When amorphous W₄N (a-W₄N) (NM calculation) is calculated with DFT-r2SCAN (remark: not checked against measurements; a learned potential made the glass; rough, from one cell), the bulk modulus is 300 GPa.

When amorphous Mo2C (without spin) is calculated with DFT-r2SCAN (remark: not checked against measurements; a learned potential made the glass; rough, from one cell), the bulk modulus is 280 GPa.

We ran DFT-r2SCAN on amorphous Ni60Nb40 (without spin) (remark: not checked against measurements; a learned potential made the glass; rough, from one cell) and found that its bulk modulus is 210 GPa.

We ran DFT-r2SCAN on ZrN [Fm-3m] and found that its frozen-ion bulk modulus K (uniform strain) is 263 GPa.

When amorphous Ru₇₀Ta₃₀ (a-Ru₇₀Ta₃₀) (NM calculation) is calculated with DFT-r2SCAN (remark: not checked against measurements; a learned potential made the glass; rough, from one cell), the bulk modulus is 280 GPa.

We ran DFT-r2SCAN on hexagonal MoP [#187] and found that its frozen-ion bulk modulus K (uniform strain) is 233 GPa.

When amorphous Cu₅₀Ta₅₀ (a-Cu₅₀Ta₅₀) (NM calculation) is calculated with DFT-r2SCAN (remark: not checked against measurements; a learned potential made the glass; rough, from one cell), the bulk modulus is 190 GPa.